First-principles data

Within AM05, MgZnPb4Sn2Se4S4 in Pm (remark: doubtful: it includes the strain energy of another functional's geometry) is found to have an energy of mixing ΔE_mix (reference states: MgPb2SnSe2S2 and ZnPb2SnSe2S2, both in space group P21/m) of 1.089 meV/atom.